Within r²SCAN, LaScAg2Cd2As4 [P3m1] is found to have a hole eff. mass (directional harmonic avg.) of 0.160 m₀.
Within mTASK, Cd3HgS4 [Pmm2] is found to have a hole eff. mass (directional harmonic avg.) of 0.397 m₀.
Within r²SCAN, Cu2CdTiSeS3 [P1] is found to have a hole eff. mass (directional harmonic avg.) of 0.998 m₀.
Cd4SSe3 [Pmm2] was studied in GGA-PBEsol, where its hole eff. mass (directional harmonic avg.) equals 0.182 m₀, its modulus of rigidity (Hill average) equals 15.96 GPa, its Young's modulus (Voigt–Reuss–Hill average) equals 43.59 GPa, its Poisson's ratio (Voigt–Reuss–Hill average) equals 0.366 and its speed of sound (longitudinal, polycrystalline) equals 3.711 km s⁻¹.
Al5B2P5As2 [Imm2] was studied in GGA-PBEsol, where its hole eff. mass (directional harmonic avg.) equals 0.362 m₀.
Within WC, zinc telluride [P6_422] (-3.6% isotropic strain within the (11-20) plane) is found to have a hole eff. mass (directional harmonic avg.) of 0.109 m₀, an elastic strain energy of 21.72 meV/atom and a mean in-plane stress (negative in compression) of -3.846 GPa. In experiments on unstrained ZnTe (zincblende, F-43m), the hole mass is 0.68 m_e (300 K).
Within WC, NbIrPb [F-43m] (remark: doubtful) is found to have a hole eff. mass (directional harmonic avg.) of 0.689 m₀.
Within rSCAN, Ca2Ga2O5 [Ima2] (remark: doubtful) is found to have a hole eff. mass (directional harmonic avg.) of 1.037 m₀.
PbGeTeO6 [P312] was studied in TASK, where its hole eff. mass (directional harmonic avg.) equals 0.685 m₀.
Within rSCAN, In4GaScAs6 [Pmm2] is found to have a hole eff. mass (directional harmonic avg.) of 0.255 m₀.
Ga2Se2Te [I4_1md] ((100) plane strained biaxially by +1%, remaining dimensions unchanged) was studied in GGA-PBEsol, where its hole eff. mass (directional harmonic avg.) equals 0.394 m₀, its elastic strain energy equals 0.704 meV/atom and its mean in-plane stress (negative in compression) equals 0.544 GPa.
C3H5N9 [P-1] (pressure: 1.5 GPa) was studied in r2SCAN+D3(BJ) (remark: doubtful), where its hole eff. mass (directional harmonic avg.) equals 4.746 m₀.
SrTlO6I [P312] was studied in DFT-LDA (remark: doubtful), where its hole eff. mass (directional harmonic avg.) equals 5.795 m₀.
Within MGGAC, barium metatitanate [Amm2] (remark: doubtful) is found to have a hole eff. mass (directional harmonic avg.) of 1.243 m₀.
Within mTASK, CsNaMg2P2 [P4mm] is found to have a hole eff. mass (directional harmonic avg.) of 0.849 m₀.
BeCd3S4 [I-42m] was studied in GLLB-SC, where its hole eff. mass (directional harmonic avg.) equals 0.476 m₀.